Simulation summary

Within transition-state theory on optB88-vdW//r²SCAN+rVV10, the reaction Mo(PhEt)2 → Mo(PhEt)* + PhEt* (Mo(PhEt)2 = bis(ethylbenzene)molybdenum) on bare Cu(111) (1.48 nm² cell, gas at 10 Pa) (remark: r2SCAN+rVV10 missed its lab check on sticking probabilities; a structure isn't fully relaxed; crowded by its periodic images; the adsorbed molecule is an ion; the path was followed in a higher electronic state; the saddle covers only part of the step) is found to have a log10 of the forward rate per site in s⁻¹ at 250 °C, ignoring the reverse reaction of -1.8.
The reaction Hf(NEtMe)4 → HfC12H32N4(H)* (in which the surface's O-H bond parts, with what it took from the surface in brackets; Hf(NEtMe)4 = tetrakis(ethylmethylamido)hafnium) at a full inhibitor layer of (dimethylamino)trimethylsilane (bound by SiMe3(NMe2) + H* → SiC3H9* + C2H7N; 2.5 per nm²) on amorphous HfO2 with 6.7×10¹⁴ OH/cm² (1.19 nm² surface unit cell, gas-phase pressure of 10 Pa) was studied in transition-state theory on HSE06-D3(BJ)//r²SCAN+rVV10 (remark: not checked against measurements; an unconfirmed saddle; one patch of a glass that a learned potential made; with estimated vibrations), where its log10 of the forward rate per site in s⁻¹ at 250 °C, ignoring the reverse reaction equals -1.1.
Within transition-state theory on r²SCAN+rVV10, the reaction [C2H5O]* + HfCl4 → Cl* + [C2H5O]HfCl3 at a full inhibitor layer of ethanol (bound by EtOH + OH* → C2H5O* + H2O; 3.4 per nm²), less one molecule per cell, on amorphous MoO3 with 4.1 OH/nm² (model of the native oxide on Mo) (1.46 nm² surface unit cell, gas-phase pressure of 10 Pa) (remark: not checked against measurements; no saddle was found; one patch of a glass that a learned potential made; the products lie above the transition state; with estimated vibrations) is found to have a log10 of the forward rate per site in s⁻¹ at 250 °C, ignoring the reverse reaction of 4.1.
Within transition-state theory on r²SCAN+rVV10, the reaction MoCl5 → MoCl4* + Cl* at a full inhibitor layer of phenylphosphonic acid (bound by PhPO3H2 → PC6H6O3* + ½ H2; 2.0 per nm²), less one molecule per cell, on bare Mo(110) surface (1.54 nm² surface unit cell, gas-phase pressure of 10 Pa) (remark: not checked against measurements; with estimated vibrations) is found to have a log10 of the forward rate per site in s⁻¹ at 400 °C, ignoring the reverse reaction of 4.1.
Within transition-state theory on optB88-vdW//r²SCAN+rVV10, the reaction Ru(tmm)(CO)3 → Ru(tmm)(CO)2* + CO* (Ru(tmm)(CO)3 = tricarbonyl(trimethylenemethane)ruthenium) at a full inhibitor layer of phenylphosphonic acid (bound by PhPO3H2 → PC6H6O3* + ½ H2; 1.9 per nm²), less one molecule per cell, on bare Ru(0001) (1.57 nm² cell, gas at 10 Pa) (remark: not checked against measurements; from a constrained structure, not a true saddle; no saddle was found; with estimated vibrations) is found to have a log10 of the forward rate per site in s⁻¹ at 250 °C, ignoring the reverse reaction of 4.2.
The reaction AlMe3 → AlMe2* + Me* (AlMe3 = trimethylaluminium) on model Ru native oxide: disordered RuO2 overlayer on Ru(0001), 3.8 OH per nm² (1.57 nm² surface unit cell, gas-phase pressure of 10 Pa) was studied in transition-state theory on rev-vdW-DF2//r²SCAN+rVV10 (remark: this method missed its lab check on sticking probabilities; a lower, reacted state exists; includes a change of the surface's moments; includes a rearrangement of the surface; its electronic state is in doubt; no saddle was found; one patch of a glass that a learned potential made), where its log10 of the forward rate per site in s⁻¹ at 250 °C, ignoring the reverse reaction equals 4.4.